Formula	Space group	Case	Method	Remark	Result
L12 TaRh₃	-	-	r2SCAN meta-GGA	-	theoretical bandgap energy 0.00 eV
Ti6Ge5	Ibam	(010) surface	r2SCAN meta-GGA	on (010), next to Ti	energy barrier for H₂ dissociation from the molecularly adsorbed state (r²SCAN) 0.12 eV; transition-state energy ETS for dissociative adsorption of H₂ (r²SCAN) -0.27 eV